HISS + one-dimensional multiphonon theory with HSE06 coupling run on corundum (aluminum(III) oxide), O self-interstitial (O(i)), overall spin moment 0 μB when the defect charge is 0, 1 μB when it is -1 (remark: one charge is never the lowest (negative U); from an extrapolated curve; other routes probably dominate; such values missed their lab check badly, and real capture can be far faster) finished: electron-capture cross section of the 0 charge state at 300 K, direct multiphonon process = 1.2e-19 cm²
HSE06 + one-dimensional multiphonon theory run on monoclinic HfO2 (P21/c), Ru on Hf's site, net spin 1 μB at charge -3 and 0 μB at charge -4, in a metastable form at charge -3 (remark: one charge is never the lowest (negative U); a lower electronic state was found; the carrier changes its orbital on the way; one vibration describes it poorly; the repulsion is overstated; such values missed their lab check badly, and real capture can be far faster) finished: electron-capture cross section of the -3 charge state at 300 K, direct multiphonon process = 4.9e-24 cm², electron-capture cross section of the -3 charge state at 450 K, direct multiphonon process = 3.5e-22 cm², direct multiphonon electron capture coefficient at 300 K for the defect in charge state -3 = 4.6e-17 cm³/s, E_σ for electron capture near 300 K, initial charge state q = -3 = 0.31 eV
HSE06 + one-dimensional multiphonon theory run on 4H-SiC (P63mc), Pt on Si's site, on the hexagonal site of Si, net spin 2 μB at charge 0 and 3 μB at charge -1 (remark: the spin is unsure; other routes probably dominate; such values missed their lab check badly, and real capture can be far faster) finished: electron-capture cross section of the 0 charge state at 300 K, direct multiphonon process = 1.2e-20 cm², electron-capture cross section of the 0 charge state at 150 K, direct multiphonon process = 8.2e-21 cm², electron-capture cross section of the 0 charge state at 450 K, direct multiphonon process = 2.7e-20 cm², direct multiphonon electron capture coefficient at 300 K for the defect in charge state 0 = 2.3e-13 cm³/s, E_σ for electron capture near 300 K, initial charge state q = 0 = 0.04 eV
HSE06 + one-dimensional multiphonon theory run on elemental silicon, Y in an interstitial position (Y(i)), overall spin moment 0 μB when the defect charge is +3, 1 μB when it is +2 (remark: other routes probably dominate; such values missed their lab check badly, and real capture can be far faster) finished: direct multiphonon hole capture cross-section at 300 K, charge state +2 = 8e-20 cm², direct multiphonon hole capture cross-section at 150 K, charge state +2 = 5.4e-21 cm², direct multiphonon hole capture cross-section at 450 K, charge state +2 = 3.3e-19 cm², hole trapping coefficient at 300 K via direct multiphonon emission, trap charge state +2 prior to capture = 1.2e-12 cm³/s, activation energy of the hole capture cross section near 300 K for charge state +2 = 0.10 eV
HSE06 + one-dimensional multiphonon theory run on β-trisilicon tetranitride (P63/m), O in an interstitial position (O(i)), overall spin moment 1 μB when the defect charge is -1, 0 μB when it is -2 (remark: one charge is never the lowest (negative U); the carrier changes its orbital on the way; one vibration describes it poorly; depends on where the coupling is taken; such values missed their lab check badly, and real capture can be far faster) finished: electron-capture cross section of the -1 charge state at 300 K, direct multiphonon process = 5e-23 cm², electron-capture cross section of the -1 charge state at 150 K, direct multiphonon process = 3.1e-24 cm², electron-capture cross section of the -1 charge state at 450 K, direct multiphonon process = 3.1e-22 cm², direct multiphonon electron capture coefficient at 300 K for the defect in charge state -1 = 6.9e-16 cm³/s, E_σ for electron capture near 300 K, initial charge state q = -1 = 0.11 eV
HISS + one-dimensional multiphonon theory with HSE06 coupling run on wurtzite GaN (P63mc), Mo on Ga's site, net spin 1 μB at charge +2 and 2 μB at charge +1 (remark: other routes probably dominate; such values missed their lab check badly, and real capture can be far faster) finished: electron-capture cross section of the +2 charge state at 300 K, direct multiphonon process = 1.1e-24 cm²
r²SCAN + one-dimensional multiphonon theory with HSE06 coupling run on indium gallium zinc oxide (P2/m), substitutional Hg impurity at the Ga site (HgGa), cation-ordered structure, total magnetic moment 0 μB for q = +1 and 1 μB for q = 0 (remark: a lower electronic state was found; one charge would lose its carrier to a band; other routes probably dominate; such values missed their lab check badly, and real capture can be far faster) finished: electron-capture cross section of the +1 charge state at 300 K, direct multiphonon process = 5.7e-21 cm²
HSE06 + one-dimensional multiphonon theory run on monoclinic gallium sesquioxide, N in an interstitial position (N(i)), overall spin moment 1 μB when the defect charge is +4, 0 μB when it is +3 (remark: the same atoms are lower as another defect; other routes probably dominate; such values missed their lab check badly, and real capture can be far faster) finished: electron-capture cross section of the +4 charge state at 300 K, direct multiphonon process = 3.2e-18 cm², electron-capture cross section of the +4 charge state at 150 K, direct multiphonon process = 4.2e-19 cm², electron-capture cross section of the +4 charge state at 450 K, direct multiphonon process = 2.4e-17 cm², direct multiphonon electron capture coefficient at 300 K for the defect in charge state +4 = 7.2e-11 cm³/s, E_σ for electron capture near 300 K, initial charge state q = +4 = 0.12 eV